First-principles data

Calculations on Ag₅CuInSn in Pmm2, No. 25 ((1,1) superlattice) with LDA yield a density of electronic states g(E) within roughly 0.4 eV on either side of the Fermi level of 0.293 states/eV per atom. With RPBE+D3, we obtain for AgAu in P4/mmm, No. 123 ((1,1) superlattice) a mean atomic volume of 18 Å^3/atom. With PBE, we obtain for NaAgAu₂O₂ in Cmme, No. 67 ((1,1) superlattice) (remark: doubtful: it includes the strain energy of another functional's geometry) a formation energy of -0.4 eV/atom. Calculations on a free-standing 2D crystal of PbHgTe₂ with r²SCAN+rVV10 (remark: doubtful: it includes the strain energy of another functional's geometry) yield a formation energy of -0.1 eV/atom. With PBE+D3(BJ), we obtain for a free-standing 2D crystal of CdI₂ (parallel-stacked bilayer with I directly above non-interfacial I) an interlayer binding energy of the bilayer of 0.214 J/m². Calculations on Sc2TaNbO8 in P2 (1 + 1 superlattice) with LDA yield a formation energy of -3.5 eV/atom. With LDA, we obtain for InGaAl₂AsP₂Sb in Pm, No. 6 ((1,1) superlattice) (remark: doubtful: it includes the strain energy of another functional's geometry) a formation energy of -0.3 eV/atom. Calculations on Sr4As2O in I4/mmm with r²SCAN yield an electron band mass of 0.29 mₑ.